* a-InGaZnO4 cooled at a rate of 3 × 10¹² K/s, O atom (neighbours Ga at 1.83 Å (which has 4 O), Ga at 1.84 Å (4 O), In at 2.25 Å (6 O); 2.84 Å from the defect) at interstitial H (charge -1; as H on metal; nearest metals In at 1.7 Å, Zn at 2.5 Å, Ga at 2.7 Å, Ga at 2.7 Å and Ga at 3.6 Å): r2SCAN ΔSCF (remark: not checked against measurements; a learned potential made the glass; usually not the lowest form at this charge; includes a lasting rearrangement of the glass; without the cell's charged background, about 0.2 eV higher per unit of positive charge) ΔBE(O 1s) relative to the O mean in the defect-free film -0.63 eV